Calculations on iridium diffusing by the vacancy mechanism in NbN [P-6m2] (substituting for N, as a complex with a vacant N site) with optB86b-vdW on r2SCAN geometries (remark: not checked against measurements; activation energies built on it missed their lab check) yield a migration energy in the (001) plane of 3.24 eV, an upper limit on the migration energy for diffusion in all three dimensions of 4.02 eV and a peak energy of the highest impurity–vacancy exchange step, measured from the most strongly bound impurity–vacancy pair of 3.24 eV.